| crystal | symmetry | method | remark | magnetic moment [Bohr magnetons per atom] | experimental value |
|---|---|---|---|---|---|
| Fe$_5$O$_{12}$Tb$_3$ | Ia$\bar{3}$d, No. 230 | vdW-DF2 | 4f moments left out | 0.25 | saturation moment per atom = 0.91 μB (garnet) |